Calculated properties

Within r2SCAN+D3(BJ), Al₂NP (R3m) (-1.2% (0001) biaxial strain) is found to have a cell volume per atom of 14.5 Å³/atom.